Simulation summary

GGA-PBE gives orthorhombic Ag<sub>3</sub>In<sub>3</sub>Au<sub>2</sub> (No. 25) (pressurized to 4 GPa) an atomic volume of 19 Å3/atom.